Calculated properties

a-InGaZnO4 (cooling rate 270 K/ps), O atom (bonded to 1 In, 1 Ga and 2 Zn at 1.84 to 2.17 Å), defect-free, quenched sample 2 by r2SCAN with semicore states (remark: such values missed their lab check; a learned potential made the glass) -> quadrupole coupling C_Q of ¹⁷O -2.37 MHz